Zr3W3Ge2Si [P-62m]
functional: DFT-r2SCAN
density: 10.76 g/cm³
mean distance to the nearest neighbour: 2.653 Å
lattice constant a: 7.138 Å
lattice constant c: 3.494 Å
mean distance from the Zr site to its 13 nearest neighbours: 3.020 Å

YIn3 [P63/mmc]
functional: DFT-r2SCAN
density: 7.280 g/cm³
mean distance to the nearest neighbour: 3.178 Å
lattice constant a: 6.685 Å
lattice constant c: 5.108 Å
mean distance from the In site to its 12 nearest neighbours: 3.264 Å

BeHgS2 [Pmc21]
functional: DFT-r2SCAN
density: 5.859 g/cm³
mean distance to the nearest neighbour: 2.224 Å
lattice constant a: 3.684 Å
lattice constant b: 6.711 Å
lattice constant c: 6.276 Å
mean distance from the Be site to its 4 nearest neighbours: 2.140 Å

Ag2SnSTe2 [Cmc21]
functional: DFT-r2SCAN
density: 5.700 g/cm³
mean distance to the nearest neighbour: 2.601 Å
lattice constant a: 13.45 Å
lattice constant b: 7.564 Å
lattice constant c: 7.124 Å
mean distance from the Sn site to its 4 nearest neighbours: 2.632 Å

CdSiAs2 [P-4m2]
functional: DFT-r2SCAN
density: 5.006 g/cm³
mean distance to the nearest neighbour: 2.457 Å
lattice constant a: 3.957 Å
lattice constant c: 6.150 Å
mean distance from the Si site to its 4 nearest neighbours: 2.405 Å
experiment: CdSiAs2 (chalcopyrite, I-42d): density 5.12 g/cm³ (298 K, X-ray)

Ca3W2O9 [R-3m]
functional: DFT-HSE06
density: 6.247 g/cm³
mean distance to the nearest neighbour: 1.999 Å
lattice constant a: 5.428 Å
lattice constant c: 19.75 Å
mean distance from the Ca site to its 12 nearest neighbours: 2.718 Å

Ba2Au4ZnGaIn2 [C222]
functional: DFT-r2SCAN
density: 9.577 g/cm³
mean distance to the nearest neighbour: 2.893 Å
lattice constant b: 11.78 Å
mean distance from Zn to its 4 nearest neighbours: 2.766 Å
mean distance from Ga to its 4 nearest neighbours: 2.729 Å

HfTaV2Ge2 [P4mm]
functional: DFT-r2SCAN
density: 10.67 g/cm³
mean distance to the nearest neighbour: 2.606 Å
lattice constant a: 3.628 Å
lattice constant c: 7.173 Å
mean distance from the Hf site to its 5 nearest neighbours: 2.698 Å

Bi2Sb2S2Te3Se [Cm]
functional: r²SCAN+D3(BJ)
density: 6.577 g/cm³
mean distance to the nearest neighbour: 2.848 Å
lattice constant a: 20.25 Å
lattice constant b: 4.150 Å
lattice constant c: 7.203 Å
β of the conventional cell: 97.91 °

LaZn2Ge2 [P-3m1]
functional: DFT-r2SCAN
density: 6.277 g/cm³
mean distance to the nearest neighbour: 2.649 Å
lattice constant a: 4.249 Å
lattice constant c: 7.021 Å
mean distance from the Zn site to its 4 nearest neighbours: 2.547 Å

Sc2SnSe4 [C2/m]
functional: DFT-r2SCAN
density: 4.686 g/cm³
mean distance to the nearest neighbour: 2.717 Å
lattice constant a: 15.37 Å
lattice constant b: 3.937 Å
lattice constant c: 6.744 Å
β of the conventional cell: 114.3 °

As4Te4SeS [P2/m]
functional: r²SCAN+D3(BJ)
density: 5.880 g/cm³
mean distance to the nearest neighbour: 2.769 Å
lattice constant a: 6.792 Å
lattice constant b: 3.920 Å
lattice constant c: 10.03 Å
β of the conventional cell: 103.0 °